Crystal; Symmetry; Functional; Linear dichroism of the Be K edge [Mb]; Depth of the Be K edge's first peak under the conduction band by the Bethe-Salpeter equation [eV]
cubic BeHg₃Te₄; P4̄3m; BSE on r2SCAN; 0.00; -2.3
trigonal Be₂MgP₂; P3̄m1; BSE on r2SCAN; 2.15; -0.9
tetragonal ordered BeSe₀.₅S₀.₅; P4̄m2; BSE on r2SCAN; 1.08; -0.2
monoclinic BeSiAsP; Cc; BSE on r2SCAN; 1.30; -2.2
CuBe2GaSe4; I-4; BSE on r2SCAN; 9.00; -1.1